First-principles data

We ran r2SCAN ΔSCF on r2SCAN+rVV10 geometries on a surface Cu atom (bonded to 9 Cu, and to I of the adsorbate; level with the adsorbate-free surface's top heavy atom; one of 2 alike) beside intact adsorbed EtI on clean Cu(111) (surface coverage 1.14 nm⁻²) (remark: its lab check passed, but had no case like this) and found that its BE(Cu 2p3/2) relative to the Fermi edge with single-line experimental calibration is 932.71 eV, its binding energy offset of the copper 2p3/2 photoemission peak from the substrate's own peak is -0.10 eV, its Cu 2p3/2 BE shift from the substrate line (initial-state part only) is -0.20 eV and its final-state term of ΔEB(Cu 2p3/2) relative to the substrate peak is 0.10 eV.